1. Mg2YAs2 (magnesium yttrium arsenide) (space group No. 164): DFT-r2SCAN cell length a 4.307 Å, c-axis length 6.918 Å, ρ 4.293 g cm⁻³, average nearest-neighbor distance ⟨d_NN⟩ 2.690 Å, shortest nearest-neighbor distance 2.608 Å
2. intermetallic Mg4Zn3 (space group No. 191), substitutional silver impurity at the magnesium site (AgMg) (14-fold site), 1-in-24 replacement: PET-OMAD-S (machine-learned potential) energy of substitution -0.31 eV
3. Al2PdPt2Zr3Mg(110) slab (space group No. 38), t_film = 5.2 Å: DFT-PBEsol work function φ 3.77 eV
4. Tl2MgSiSe4(100) slab (space group No. 121), t_film = 4.0 Å: LAK EA 4.56 eV
5. intermetallic Rh3Ni(110) slab (space group No. 47), t_film = 10.8 Å: DFT-HSE06 work function φ 5.03 eV
6. intermetallic W2Rh3Zn(110) slab (space group No. 123), t_film = 5.9 Å: HSEsol work function φ 4.76 eV
7. Sr2Nb2O7 (strontium pyroniobate) (space group No. 12), (110) facet, t_film = 16.9 Å: r2SCAN+D3(BJ) computed minimum direct band gap 4.402 eV [observed: bulk Sr2Nb2O7 (layered perovskite, Cmc21): band gap = 3.9 eV]
8. intermetallic Ca3Zn11 (space group No. 71): DFT-r2SCAN average volume per atom 18.0 Å3/atom
9. Sn2Si5C (space group No. 8): DFT (LDA) (remark: doubtful: it includes the strain energy of another functional's geometry) formation energy 0.24 eV per atom
10. Zn2CdS2Se (space group No. 186): HSEsol computed energy gap 2.28 eV
11. intermetallic CrIr5(110) slab (space group No. 123), t_film = 5.7 Å: PET-OMat-S (machine-learned potential) surface energy 2.94 J m⁻²
12. Y6PbGeC2 (space group Fm-3m): SCAN computed energy gap 0.00 eV